Computed values

## C4H14O6P2Sn (P21/c)
r2SCAN+rVV10 results
average partial charge on tin by Bader partitioning: 2.17 e
average partial charge on hydrogen by Bader partitioning: -0.04 e
average partial charge on carbon by Bader partitioning: -0.01 e
average partial charge on phosphorus by Bader partitioning: 3.65 e
average partial charge on oxygen by Bader partitioning: -1.48 e

## RaUS₃ (Pnma)
r2SCAN+rVV10 results
ΔHf: -2.08 eV/atom

## LiAgHfTe₃ (P2₁/m)
r2SCAN+rVV10 results
average partial charge on lithium by Bader partitioning: 0.90 e
average partial charge on silver by Bader partitioning: 0.02 e
average partial charge on hafnium by Bader partitioning: 1.84 e
average partial charge on tellurium by Bader partitioning: -0.92 e

## VRu₂Be (P4/mmm)
r2SCAN results
density of states at the Fermi level: 0.49 per eV per atom

## 2H-NbS₂
r2SCAN+rVV10 results
ΔHf: -1.15 eV/atom
measured: NbS2 (phase not stated): formation enthalpy -356 kJ/mol, or -1.23 eV/atom (298.15 K)

## Rh₂HfGa (Fm3̄m)
r2SCAN results
occupation n_4p per Ga atom: 2.3
occupied Ga 4p band center relative to the Fermi level: -4.07 eV

## YGa₂ (I4₁/amd)
r2SCAN results
shortest Ga–Ga distance: 2.41 Å
distance between the nearest yttrium and gallium atoms: 3.17 Å

## Ba₂Ag₃AuZn₄ (P4̄m2)
r2SCAN results
volume: 23.1 Å3/atom

## Pt₈Au (Immm)
r2SCAN results
unscreened intraband plasma energy: 7.04 eV
smallest principal value of unscreened ħω_p: 6.67 eV
quasi-static Q_LSPR (−ε1/ε2) at 633 nm: 1.1
solar energy absorption of an opaque layer: 21 %
VLT (10 nm film): 19 %
width of the energy range where the principal components of Re ε differ in sign: 0.00 eV

## Ga₂ZrCl₆ (P2₁/c)
r2SCAN+rVV10 results
hull distance: 44 meV per atom
cohesive energy (E_coh): 3.79 eV/atom
calculated density: 3.08 g/cm3

## Y₅GeSe₅ (C2/m)
r2SCAN+rVV10 results
volume: 26.0 Å3/atom

## La₄SiAs₂ (I4̄2d)
r2SCAN+rVV10 results
occupation n_5d per La atom: 2.1
occupation n_4f per La atom: 0.2
occupied La 4f band center relative to the Fermi level: -1.75 eV
occupation n_3p per Si atom: 2.9
occupied Si 3p band center relative to the Fermi level: -1.59 eV
occupation n_4s per As atom: 1.5

## RbPuO₃ (Pm3̄m)
r2SCAN+U results
net magnetic moment μ: 0.00 μB/atom

## Y₆IrGe₂ (P6̄2m)
r2SCAN results
Fermi-level DOS projected onto Y 4d orbitals (per eV per Y atom): 0.68
Fermi-level DOS projected onto Ir 5d orbitals (per eV per Ir atom): 0.26
Fermi-level DOS projected onto Ge 4s orbitals (per eV per Ge atom): 0.016
Fermi-level DOS projected onto Ge 4p orbitals (per eV per Ge atom): 0.16

## C4H2O3 (P212121)
r2SCAN with spin–orbit coupling results
VB spin splitting: 0.00 meV
CB spin splitting: 0.00 meV

## Gd₂Ge₂O₇ (P1)
r2SCAN results
elastic stiffness C11: 197 GPa
elastic stiffness C12: 80.7 GPa
elastic stiffness C13: 64.4 GPa
elastic stiffness C22: 228 GPa
elastic stiffness C23: 88.1 GPa
elastic stiffness C33: 209 GPa

## NbCuSi (I4/mmm)
r2SCAN results
Fermi-level DOS projected onto Nb 4d orbitals (per eV per Nb atom): 0.40
Fermi-level DOS projected onto Cu 3d orbitals (per eV per Cu atom): 0.048
Fermi-level DOS projected onto Si 3p orbitals (per eV per Si atom): 0.093

## SrCaV(PO4)2 (P-1)
r2SCAN+U results
shear modulus: 40.9 GPa
tensile modulus: 105 GPa
Poisson coefficient: 0.29
calculated density: 3.70 g/cm3
bulk modulus: 80.2 GPa
AU: 0.39

## CsPbF5 (Imma)
r2SCAN results
ΔHf: -2.44 eV/atom

## TlAg6O8(NO3) (Fmm2)
r2SCAN results
density of states at the Fermi level: 0.45 per eV per atom

## tetragonal Cr₂B
r2SCAN results
ρ × λ (worst axis): 13.5 ×10⁻¹⁶ Ω m²

## Rb₂AuBrF₈ (Immm)
r2SCAN results
distance between the nearest bromine and fluorine atoms: 1.91 Å
distance between the nearest gold and fluorine atoms: 1.93 Å
distance between the nearest rubidium and fluorine atoms: 2.79 Å

## NaCuAlF₆ (C2/c)
r2SCAN+U results
absolute value of eQV_zz/h at the copper nucleus: 160 MHz
max. NQR freq. (Cu): 80.3 MHz
Vzz(Al): -0.68 ×10²¹ V/m²
EFG asymmetry parameter η at the Al site: 0.44
absolute value of eQV_zz/h at the aluminum nucleus: 2.40 MHz
max. NQR freq. (Al): 0.697 MHz

## K₂Pd(SO₄)₂ (P1̄)
r2SCAN results
average partial charge on potassium by Bader partitioning: 0.90 e
average partial charge on palladium by Bader partitioning: 1.01 e
average partial charge on sulfur by Bader partitioning: 4.04 e
average partial charge on oxygen by Bader partitioning: -1.36 e